crystal, symmetry, case, method, density of electronic states g(E) within roughly 0.4 eV on either side of the Fermi level [states/eV per atom]
monoclinic V6C5, "C2/m, No. 12", "neutral vacant C site (site 2 of 3), 33-atom simulation cell", r2SCAN+rVV10, 0.522